1. Ba$_{2}$BiTaO$_{6}$ (P4/mmm): MS2 electronic density of states near the Fermi level (within about 0.2 eV) 0.101 states/eV per atom
2. TaNb4C5 (R-3m), at 12 GPa: AM05 (remark: doubtful) electronic density of states near the Fermi level (within about 0.2 eV) 0.348 states/eV per atom
3. rock-salt hafnium nitride (Fm$\bar{3}$m): optB88-vdW electronic density of states near the Fermi level (within about 0.2 eV) 0.310 states/eV per atom, avg. Fermi velocity v$_{F}$ 10.70 10⁵ m/s
4. AuInAsCl (P3m1): PBE+rVV10L electronic density of states near the Fermi level (within about 0.2 eV) 0.457 states/eV per atom